At the r2SCAN+rVV10 level, tetragonal HfO2 (P42/nmc) with Ce on 6.25% of cation sites in a layer-by-layer filling of adjacent cation planes normal to the polar phase's b axis (relaxed lattice, Hf30Ce2O64 simulation cell) (remark: not checked against measurements) shows a mean optical permittivity of 4.91.